MN15-L predicts that Mg<sub>2</sub>TiSiN<sub>4</sub> [Pmn2<sub>1</sub>] has a direction-averaged hole mass m<sub>h</sub> (harmonic mean) of 1.342 m0.
r2SCAN-L gives Ga<sub>2</sub>B<sub>3</sub>N<sub>3</sub>As<sub>2</sub> [Cm] (remark: doubtful: it includes the strain energy of another functional's geometry) a formation energy per atom of -0.08 eV per atom.
AM05 gives neutral H in an interstitial position (H<sub>i</sub>) in MgCdSSe [P3m1] (48-atom cell, from the pure elements) (remark: doubtful: it includes the strain energy of another functional's geometry) a formation enthalpy of 1.95 eV.
HISS predicts that Ca<sub>2</sub>Zn<sub>3</sub>Ga<sub>4</sub>Si [C222] has a density of states within about 0.4 eV of the Fermi energy of 0.188 states/eV per atom.
OFR2 predicts that Ba<sub>2</sub>CuGa<sub>7</sub> [C222] has a density of states within about 0.4 eV of the Fermi energy of 0.360 states/eV per atom.
r2SCAN predicts that Sc<sub>2</sub>Zr<sub>2</sub>SeS<sub>5</sub> [Pm] has a mean atomic volume of 22.3 Å³ per atom.
r2SCAN+D3(BJ) gives a free-standing 2D crystal of Pt<sub>3</sub>TeS<sub>4</sub>Se [R3] (2 layers) (remark: doubtful) an ionization potential of 4.79 eV.
BLYP gives tetragonal CsSrCl<sub>3</sub>(100) surface (3.9 Å film) an ionization potential of 5.63 eV.
PBEsol+DMFT gives MnPtS<sub>4</sub> [P2/m] a calculated bandgap energy of 0.72 eV.
r2SCAN+D3(BJ) predicts that Hf2SeSTe2 [C2/m, no. 12] has a mean atomic volume of 27.4 Å³ per atom.
PBEsol predicts that Fe<sub>3</sub>B<sub>2</sub>(101) surface [P4/mbm] (6.3 Å film) has a total magnetic moment per atom of 1.03 μ_B/atom.
PBEsol gives the (10-10) surface of CaTaN2 [R-3m] (5.4 Å film) a surface energy γ of 2.19 J/m2.
HSE06 predicts that Mn replacing vanadium (Mn<sub>V</sub>) in Ti<sub>4</sub>VN<sub>4</sub> [I4/m] (1 in 4) (remark: doubtful: it includes the strain energy of another functional's geometry) has a substitution energy of 1.44 eV.
HSE06 gives YGaSe<sub>2</sub> [R-3m] a calculated widest DOS gap near the Fermi level E<sub>F</sub> of 1.062 eV and a calculated highest occupied to lowest unoccupied eigenvalue gap of 1.062 eV.
PBEsol predicts that a neutral Nb vacancy (V<sub>Nb</sub>) in NbCoP [P31m] (27-atom cell, from the pure elements) has a formation enthalpy of 1.86 eV.
r2SCAN+rVV10 gives a neutral Mo vacancy (next to 3 Al, 10 Mo and 1 Ti) in TiMo6Al [C2/m] (24-atom cell) a density of states within about 0.4 eV of the Fermi energy of 0.749 states/eV per atom.